Task: estimate the RS-DDH result for a neutral Te vacancy (site 1 of 7) in CdZn7SeTe7 (Pm) (32-atom cell).
Answer: computed widest band gap in the vicinity of the Fermi level 1.232 eV and computed energy gap between occupied and unoccupied states 1.232 eV

Q: What does WC give for TlPdF$_{3}$ (Pm-3m)?
A: The N(E) within ~0.4 eV of E$_{F}$ is 0.274 states/eV per atom.

Task: estimate the MS1 result for a sheet of HfZrS$_{2}$Se$_{2}$ (P2$_{1}$/m) (number of layers: 4) (remark: doubtful: the k-points may have missed a band edge, or a crossing of bands).
Answer: E$_{vac}$ − E$_{CBM}$ 5.12 eV

Q: What does DFT-PBEsol give for the (100) surface plane of Cu$_{2}$MnSiS$_{4}$ (I-42m) (10.6 Å thin film)?
A: The highest spin moment of any atom is 3.959 μ_B.

Q: What does BEEF-vdW give for the (11-20) surface plane of MgLa$_{2}$HfO$_{6}$ (R-3) (8.6 Å thin film)?
A: The ionization energy is 6.03 eV.

Task: estimate the DFT (LDA) result for an O-on-C substitution (site 2 of 3) in Ti$_{4}$W$_{4}$C$_{5}$ (R3m) (1-in-10 replacement) (remark: doubtful: it includes the strain energy of another functional's geometry).
Answer: energy of substitution -2.64 eV

Q: What does GAM give for Nb5MoC3N3 (P3m1)?
A: The N(E) within ~0.4 eV of E$_{F}$ is 0.392 states/eV per atom.

Task: estimate the DFT-HSE06 result for a (100) film of CoPt$_{2}$Ni (~9 Å thick ({110} of the parent tetragonal lattice), outermost Pt replaced by Sn).
Answer: N(E) within ~0.2 eV of E$_{F}$ 0.276 states/eV per atom, spin polarisation near the Fermi level 5.66 % and highest spin moment of any atom 2.371 μ_B

Q: What does HSE06+D3(BJ) give for NbV$_{2}$S$_{6}$ (Cm)?
A: The highest spin moment of any atom is 1.217 μ_B.

Q: What does DFT-PBEsol give for a neutral vacant Sn site (8-fold site) in BaPdSn$_{3}$ (I4mm) (25-atom simulation cell)?
A: The N(E) within ~0.4 eV of E$_{F}$ is 0.408 states/eV per atom.

Task: estimate the SOGGA result for the (010) surface plane of lapieite (CuNiSbS$_{3}$) (11.1 Å thin film).
Answer: E$_{vac}$ − E$_{CBM}$ 4.79 eV

Q: What does DFT-PBEsol give for an Ir-on-Sn substitution in Cu$_{3}$Sn (P6$_{3}$/mmc) (1-in-6 replacement) (remark: doubtful)?
A: The energy of substitution is 0.89 eV.

Q: What does WC give for La3YLu4O12 (Pm) (remark: doubtful: it includes the strain energy of another functional's geometry)?
A: The energy of mixing ΔE$_{mix}$ (reference states: LaLuO$_{3}$ and YLuO$_{3}$, both in space group Pnma) is 6.055 meV/atom.

Q: What does WC give for TlHfSe$_{2}$Cl (P2$_{1}$/m) (remark: doubtful: it includes the strain energy of another functional's geometry)?
A: The E$_{f}$ is -1.20 eV/atom.

Task: estimate the DFT-PBEsol result for the (100) surface of Ru3PtNi2 (Pmma) (7.4 Å film).
Answer: N(E) within ~0.2 eV of E$_{F}$ 1.704 states/eV per atom

Task: estimate the DFT-r2SCAN result for In substituting for Zn in Ca3ZnMnO6 (R-3c) (1 in 4) (remark: not the ground state).
Answer: lattice parameter a 9.122 Å, lattice parameter c 10.66 Å, average bond length at the dopant site (6 nearest neighbors) 2.175 Å and relative change in mean atomic volume 1.043 %

Task: estimate the DFT-HSE06 result for the (010) surface plane of Sc$_{6}$Ir$_{5}$Pt (Cmmm) (13.3 Å thin film).
Answer: computed VBM–CBM gap 0.00 eV

Q: What does DFT-r2SCAN give for a neutral Al-on-Ca antisite defect in Ca$_{2}$Ag$_{3}$Ga$_{4}$Al (P-4m2) (30-atom simulation cell)?
A: The mean outward relaxation of the nearest neighbours around the defect is -0.023 Å and the displacement d$_{max}$ of the most displaced host atom is 0.882 Å.

Task: estimate the r2SCAN+rVV10 result for AlB5N6 (P-62m).
Answer: frequency of the highest optical mode at Γ in the computed cell 1434 cm^-1

Q: What does DFT-HSE06 give for neutral N in an interstitial position in Ca$_{3}$Pd$_{2}$ (P4/mbm) (30-atom supercell, Pd-rich conditions) (remark: doubtful: it includes the strain energy of another functional's geometry)?
A: The formation enthalpy is -1.18 eV.

Task: estimate the WC result for a P-on-S substitution (next to 3 W) in a sheet of TaW$_{2}$SnS$_{8}$ (1-in-32 replacement) (remark: doubtful: it includes the strain energy of another functional's geometry).
Answer: energy of substitution 1.72 eV

Q: What does DFT-PBEsol give for Mn$_{4}$Si$_{3}$Ge (R3)?
A: The theoretical density is 6.799 g cm⁻³, the nearest-neighbor distance averaged over all atoms is 2.282 Å, the average distance from Si to its 13 nearest neighbors is 2.590 Å and the average distance from Ge to its 13 nearest neighbors is 2.604 Å.

Q: What does DFT-r2SCAN give for the (110) surface plane of Co$_{8}$Si (I4/mmm) (20.8 Å thin film)?
A: The net magnetization is 1.55 μB/atom.

Task: estimate the DFT-r2SCAN result for Sn substituting for Mn in Li2MnBr5 (Cm) (1 in 4).
Answer: lattice parameter a 10.53 Å, lattice parameter b 8.535 Å, lattice parameter c 6.181 Å, average bond length at the dopant site (5 nearest neighbors) 2.566 Å and relative change in mean atomic volume 2.816 %